DFT results

Formula & Symmetry & System & measured & Method & Theoretical band-gap energy [eV] \\
\hline
SrO & F-43m & on the lattice of BaO & unstrained SrO (Fm-3m): band gap 5.8 eV & r2SCANh & 3.15 \\